Calculated properties

r2SCAN+rVV10 run on ErLuCl6(001) (space group C2) finished: CO adsorption energy with the functional used in this calculation = -0.08 eV